DFT results

Formula, Space group, System, Method, Remark, Ionization potential [eV]
KVCl6, #216, "(110)-oriented surface, d_slab = 17.0 Å", r2SCAN, -, 7.54
C2N2H5Cl, #36, "2D form, 2-layer-thick film", vdW-DF-cx, doubtful, 7.41
AgGaOS, #14, "(001)-oriented surface, d_slab = 5.8 Å", HISS, -, 7.13
ScCuOS, R-3m, "(11-20) surface, 3.6 Å film", r2SCAN, -, 5.00
LISe, #166, "(10-10)-oriented surface, d_slab = 6.7 Å", HSE06, -, 6.37
CsReF6, R-3, "(11-20) surface, 4.0 Å film", PBEsol, -, 5.30
Mg2Cd3STe4, Imm2, "(100) surface, 4.5 Å film", HSEsol, -, 6.33
Al2BAs3, Imm2, "(010) surface, 11.4 Å film", PBEsol, -, 4.62
SbTeCl, #156, "2D form, 2-layer-thick film", r2SCAN+D3(BJ), doubtful, 6.92
MgBeSe2, #122, "(110)-oriented surface, d_slab = 6.0 Å", MS1, -, 6.05
Fr2MgF4, #139, "(100)-oriented surface, d_slab = 6.3 Å", HSE06, -, 6.75
ordered Mg0.5Cd0.5S, -, "(010)-oriented film, thickness ≈ 13 Å", HSE06, -, 5.83
SrCaSn, -, "(110)-oriented film, t ≈ 11 Å, outermost Ca atoms replaced with Pb", N12-SX, -, 3.40
GaAl2As3, #186, "(10-10)-oriented surface, d_slab = 10.4 Å", r2SCAN+SOC, -, 5.41
InAl3As4, P3m1, "(11-20) surface, 8.2 Å film", LDA, -, 5.47
Sn2GeSe3, P3m1, "(11-20) surface, 6.2 Å film", PBEsol, -, 4.43
Ca2SnSe4, #55, "(010)-oriented surface, d_slab = 11.7 Å", PBEsol+D3, -, 5.10
PbSnO3, R-3c, "(11-20) surface, 11.6 Å film", HSE06, -, 6.28
CaLaAgTe3, #11, "(110)-oriented surface, d_slab = 7.7 Å", PBEsol, -, 4.48
cubic Rb3Bi, -, "(110)-oriented surface, d_slab = 6.3 Å", r2SCAN, -, 2.09
MoSSe, #58, "2D form, 3-layer-thick film", MVS, -, 5.53
potassium manganate(VII), #62, "(001)-oriented surface, d_slab = 7.4 Å", HSE06, -, 8.72
Ga4BP5, #160, "(11-20)-oriented surface, d_slab = 5.6 Å", rMS-RPBEl, -, 4.96
ReSeTe, -, 2D form, HSE06, -, 5.31